DFT results

1. Ga-Zn-O in the amorphous phase (Ga:Zn at. ratio 1:2), Ga atom (with a share of the trapped electrons; neighbours O at 1.83, 1.91 and 1.91 Å; nearest metal Ga at 2.52 Å; 1.5 Å from the defect) at an O vacancy with one H 2.8 Å away (charge -1; as H on metal; the missing O was bonded to 3 Ga; the metals nearest to the vacant site are Ga at 1.5 Å, Ga at 1.6 Å, Ga at 2.5 Å, Zn at 3.3 Å and Zn at 3.7 Å): DFT (r2SCAN) (remark: a learned potential made the glass; metals trap two of the electrons, and in HSE06 such forms are almost never as stable as charge +1) change in atomic-sphere s occupancy Δns (same atom, with the defect minus without) 0.07
2. amorphous In-Ga-Zn oxide (In:Ga:Zn = 1:1:4), Zn atom (with a share of the trapped electrons; neighbours O at 1.98, 2.04 and 2.13 Å; nearest metal Ga at 2.56 Å; 1.64 Å from the defect) at an O vacancy with one H 2.1 Å away (charge -1; as H on metal; the missing O was bonded to 1 Ga and 2 Zn; the metals nearest to the vacant site are Ga at 1.5 Å, Zn at 1.6 Å, Zn at 1.9 Å, Ga at 3.3 Å and Zn at 3.4 Å): DFT (r2SCAN) (remark: a learned potential made the glass; it may ionize in a larger cell; metals trap two of the electrons, and in HSE06 such forms are almost never as stable as charge +1) change in atomic-sphere s occupancy Δns (same atom, with the defect minus without) 0.05
3. amorphous In-Ga-Zn oxide (In:Ga:Zn = 2:1:2), Zn atom (with a share of the trapped electrons; neighbours O at 1.89, 2.04 and 2.07 Å; nearest metal In at 2.56 Å; 2.62 Å from the defect) at interstitial H (charge -1; as a hydroxyl; nearest metals Zn at 2.6 Å, Zn at 2.7 Å, In at 2.7 Å, Ga at 3.0 Å and Zn at 3.2 Å): DFT (r2SCAN) (remark: a learned potential made the glass; it may ionize in a larger cell; metals trap two of the electrons, and in HSE06 such forms are almost never as stable as charge +1; includes a lasting rearrangement of the glass) change in atomic-sphere s occupancy Δns (same atom, with the defect minus without) 0.05
4. In-Zn-O in the amorphous phase (In:Zn at. ratio 1:1), In atom (with a share of the trapped electrons; neighbours O at 2.13, 2.14, 2.19 and 2.33 Å; nearest metal In at 2.92 Å; 2.01 Å from the defect) at an O vacancy (charge 0; the missing O was bonded to 4 In; nearest metals In at 1.4 Å, In at 2.0 Å, In at 2.4 Å, In at 2.5 Å and Zn at 3.3 Å): DFT (r2SCAN) (remark: a learned potential made the glass) change in atomic-sphere s occupancy Δns (same atom, with the defect minus without) 0.07
5. In-Ga-O in the amorphous phase (In:Ga at. ratio 3:1), Ga atom (with a share of the trapped electrons; neighbours O at 1.85, 1.90 and 1.92 Å; nearest metal Ga at 3.06 Å; 1.7 Å from the defect) at an O vacancy (charge 0; the missing O was bonded to 2 In and 2 Ga; nearest metals Ga at 1.7 Å, In at 2.3 Å, Ga at 2.4 Å, In at 2.5 Å and Ga at 3.5 Å): DFT (r2SCAN) (remark: a learned potential made the glass; the structure isn't a minimum in HSE06; it may ionize in a larger cell) change in atomic-sphere s occupancy Δns (same atom, with the defect minus without) 0.11
6. In-Zn-O in the amorphous phase (In:Zn at. ratio 1:2), In atom (with a share of the trapped electrons; neighbours O at 2.15, 2.16, 2.21, 2.34 and 2.35 Å; nearest metal In at 2.86 Å; 2.86 Å from the defect) at interstitial H (charge -1; as a hydroxyl; nearest metals Zn at 2.2 Å, Zn at 2.2 Å, Zn at 2.6 Å, In at 2.7 Å and In at 2.9 Å): DFT (r2SCAN) (remark: a learned potential made the glass; it may ionize in a larger cell; metals trap two of the electrons, and in HSE06 such forms are almost never as stable as charge +1) change in atomic-sphere s occupancy Δns (same atom, with the defect minus without) 0.06
7. amorphous oxide with a metal composition of In:Ga:Zn = 4:2:3, In atom (with a share of the trapped electrons; neighbours O at 2.13, 2.23, 2.25 and 2.27 Å; nearest metal Zn at 2.78 Å; 1.54 Å from the defect) at an O vacancy with one H 2.2 Å away (charge -1; as H on metal; the missing O was bonded to 2 In and 2 Ga; the metals nearest to the vacant site are In at 1.5 Å, Zn at 1.7 Å, In at 2.3 Å, Ga at 2.8 Å and Ga at 3.7 Å): DFT (r2SCAN) (remark: a learned potential made the glass; metals trap two of the electrons, and in HSE06 such forms are almost never as stable as charge +1) change in atomic-sphere s occupancy Δns (same atom, with the defect minus without) 0.10
8. amorphous In-Ga oxide (In:Ga = 1:5), In atom (with a share of the trapped electrons; neighbours O at 2.17, 2.21, 2.24, 2.32 and 2.33 Å; nearest metal Ga at 2.66 Å; 1.94 Å from the defect) at an O vacancy holding one H (charge -1; as H on metal; the missing O was bonded to 1 In and 2 Ga; nearest metals Ga at 1.7 Å, In at 1.9 Å, Ga at 2.1 Å, Ga at 3.1 Å and Ga at 3.6 Å): DFT (r2SCAN) (remark: a learned potential made the glass; metals trap two of the electrons, and in HSE06 such forms are almost never as stable as charge +1) change in atomic-sphere s occupancy Δns (same atom, with the defect minus without) 0.07
9. amorphous oxide with a metal composition of In:Ga:Zn = 3:1:1, Ga atom (with a share of the trapped electrons; neighbours O at 1.93, 1.94 and 2.00 Å; nearest metal In at 2.66 Å; 2.24 Å from the defect) at an O vacancy holding one H (charge -1; as H on metal; the missing O was bonded to 2 In and 1 Ga; nearest metals In at 2.0 Å, Ga at 2.2 Å, In at 2.3 Å, In at 3.4 Å and Ga at 3.6 Å): DFT (r2SCAN) (remark: a learned potential made the glass; metals trap two of the electrons, and in HSE06 such forms are almost never as stable as charge +1) change in atomic-sphere s occupancy Δns (same atom, with the defect minus without) 0.07
10. low-density a-InGaZnO4 (ρ = 4.75 g/cm³), In atom (with a share of the trapped electrons; neighbours O at 2.13, 2.14, 2.14, 2.19 and 2.38 Å; nearest metal Zn at 2.88 Å; 2.39 Å from the defect) at an O vacancy holding one H (charge -1; as H on metal; the missing O was bonded to 2 In, 1 Ga and 1 Zn; nearest metals In at 1.7 Å, Ga at 2.0 Å, In at 2.4 Å, Zn at 2.7 Å and Zn at 3.4 Å): DFT (r2SCAN) (remark: a learned potential made the glass; it may ionize in a larger cell; metals trap two of the electrons, and in HSE06 such forms are almost never as stable as charge +1) change in atomic-sphere s occupancy Δns (same atom, with the defect minus without) 0.05
11. In-Ga-O in the amorphous phase (In:Ga at. ratio 1:1), Ga atom (with a share of the trapped electrons; neighbours O at 1.89, 1.89, 2.02 and 2.16 Å; nearest metal In at 2.72 Å; 1.71 Å from the defect) at an O vacancy holding one H (charge -1; as H on metal; the missing O was bonded to 1 In and 3 Ga; nearest metals In at 1.5 Å, Ga at 1.7 Å, Ga at 2.1 Å, Ga at 2.7 Å and Ga at 3.0 Å): DFT (r2SCAN) (remark: a learned potential made the glass; metals trap two of the electrons, and in HSE06 such forms are almost never as stable as charge +1; includes a lasting rearrangement of the glass) change in atomic-sphere s occupancy Δns (same atom, with the defect minus without) 0.07